DFT results

Task: estimate the r²SCAN+rVV10 result for a slab model of the monoclinic ZrO2 (010) surface (P21/c, free-standing, 6 cation layers) (after adsorption of 1 NH3 per 27 Å² on each of the two surfaces) (remark: not checked against measurements).
Answer: average M–NH2 bond length for surface NH2 coordinated to 2 cations 2.25 Å, Bader group charge averaged over surface NH2 species with 2-fold cation coordination -0.58 e, mean surface M–(μ_2-O) bond distance 2.03 Å, Bader partial charge averaged over surface oxygen atoms bridging 2 cations -1.27 e, mean surface M–(μ_3-O) bond distance 2.16 Å and Bader partial charge averaged over surface oxygen atoms bridging 3 cations -1.33 e